DFT results

crystal  space group  case  theory  result
Sc2AgGa2  P4/mbm  (100) surface, 13.4 Å film  optB88-vdW  density of states within about 0.2 eV of the Fermi level 0.897 states/eV per atom
ZnTiNb2O8  P2  In substituting for Zn, 1 in 4  mBEEF  net spin moment of the cell 1 μB; largest spin moment on one atom 0.163 μB
In2Si2O7  C2/m  Nb substituting for In, 1 in 6  AK13  net spin moment of the cell 2 μB; largest spin moment on one atom 1.676 μB
FeIr2  P21/m  neutral H interstitial, 24-atom cell  DFT-PBEsol  largest shift of a host atom 0.054 Å
tetragonal Ni3PdFe5Mn  P4mm, tetragonal  Al_Ni (site 2 of 3), 16.7% Al  SOGGA  density of states within about 0.4 eV of the Fermi level 0.976 states/eV per atom; spin polarisation near the Fermi level -30.55 %; net spin moment of the cell 36.15 μB; largest spin moment on one atom 3.029 μB
cubic Al2Pu  Fd-3m, cubic  Hf_Pu, 1 in 16  DFT-PBEsol  lattice constant a 7.645 Å; mean distance from the doped site to its 16 nearest neighbours 3.186 Å; change in volume per atom -0.591 %
monoclinic BiLaK2Se4  P2/m, monoclinic  -  DFT-PBEsol  energy of formation -1.29 eV per atom
monoclinic PtZrSe4  C2/m, monoclinic  two-dimensional crystal, 2 layers  rVV10  ionization potential 5.43 eV